DFT results

| crystal | symmetry | method | net magnetic moment [μB per atom] |
|---|---|---|---|
| In$_3$Co$_2$Ni | P4/mmm, no. 123 | rVV10 | 0.22 |